| Formula | Symmetry | Case | Theory | Remark | Result |
|---|---|---|---|---|---|
| SiH3CH3(ads) → SiH2CH3(ads) + H(ads) on Mo3Si(110) (Si termination, Cl precoverage 8.9 nm⁻²) | - | cell cross-section 1.35 nm^2 | RPBE//rev-vdW-DF2 | the layer rearranges into a higher form than its reference, and a lower one may exist; only an estimate, as no saddle converged | activation barrier relative to the adsorbed reactant 2.01 eV; E_TS − E(separately adsorbed products) 0.39 eV; transition-state energy relative to the gas-phase reactant 2.07 eV |
| tetragonal Ta | No. 136 | Pd impurity | RPBE on r²SCAN geometries | the same calculation in r2SCAN missed its lab check | equilibrium E_a for interstitial diffusion, from the ground-state site 4.32 eV |
| amorphous In-Zn oxide (In:Zn = 1:5) | - | O atom (bonded to 4 Zn; 3.13 Å from the defect) at an O vacancy (charge +2; the missing O was bonded to 1 In and 2 Zn; nearest metals In at 2.1 Å, Zn at 2.3 Å, Zn at 2.4 Å, Zn at 3.1 Å and Zn at 3.1 Å) | HSE06 on r²SCAN geometries | such values missed their lab check; a learned potential made the glass | ¹⁷O QCC (C_Q) -3.09 MHz |
| TS3 of F⁻ attack on the Zr-O bond of the Zr(OH)F2-OZr(OH)3 cluster model of ZrO2 in aqueous solution | - | 3 further explicit waters, etchant at 1 mol/L, a path on which the metal first binds the new group; at this point: Zr-O breaks | B3LYP-D4/C-PCM | - | distance between the central Zr and the leaving O 3.290 Å; modulus of the imaginary frequency ω_i 66 1/cm |